First-principles data

When ZnGe2O5 (P-1) is calculated with SevenNet-0 (machine-learned potential), the min. optical phonon freq. at Γ (imag. as negative) is 93.99 cm⁻¹.

We ran RPBE on Br5 Na2 Rb3 (I4/mmm, tetragonal) ((001)-plane biaxial strain: +1.5%) and found that its electron effective mass m* is 0.42 m_0.

We ran DFT (PBEsol) on As6 Ga1 In7 Sb2 (Pm, monoclinic) (under biaxial strain of +1.6% in the (100) plane, other dimensions fixed) and found that its mean nearest-neighbor separation is 2.644 Å, its shortest bond length from As to its first coordination sphere is 2.486 Å and its maximum distance from As to its first-shell neighbors is 2.703 Å.

We ran PBE+SOC on a free-standing 2D crystal of Mo1 Re1 S2 Se2 (+1.5% in-plane uniaxial strain perpendicular to the shortest lattice vector) and found that its calculated band gap is 0.00 eV.